BN [F-43m], O on N's site next to Si on B's site, charge 0, Cs symmetry by r2SCAN meta-GGA -> average distance between the defect O atom and 2 neighboring B atoms 1.434 angstrom, silicon–oxygen bond distance in the defect center 1.679 angstrom, net spin magnetic moment 0 μB